Calculated properties

Formula  Space group  System  Method  Remark  Result
TiTaSi2  #166  -  DFT (PBEsol)  -  density of states within about 0.2 eV of the Fermi level 0.605 states/eV per atom; mean Fermi velocity 4.073 10⁵ m/s; Drude plasma energy (mean over directions) 4.430 eV; Drude plasma energy (in the basal plane) 4.583 eV; Drude plasma energy (along c) 4.107 eV; resistivity times mean free path, ρλ (mean over directions) 11.81 10⁻¹⁶ Ω m²
NbWS2Se2  #187  -  PBE+D3(BJ)  -  density of states within about 0.2 eV of the Fermi level 0.472 states/eV per atom
gray antimony (Sb)  -  +1.5% biaxial strain in the (0001) plane  WC  doubtful  density of states within about 0.2 eV of the Fermi level 0.074 states/eV per atom
Ta  Fm-3m  -  DFT (PBEsol)  -  density of states within about 0.2 eV of the Fermi level 1.175 states/eV per atom; mean Fermi velocity 5.872 10⁵ m/s; energy relative to the bcc structure 271.3 meV/atom